Q: What does DFT-r2SCAN give for La4MgSi3O13 (P63) (at 600 K)?
A: The frequency below which phonons contribute 50% of κ_L in 100 nm grains is 56 cm-1 and the frequency below which phonons contribute 90% of κ_L in 100 nm grains is 459 cm-1.

Task: estimate the DFT-r2SCAN result for Cs2PO3F (Pnma) (remark: without LO-TO splitting).
Answer: highest optical phonon frequency at Γ 1188 cm-1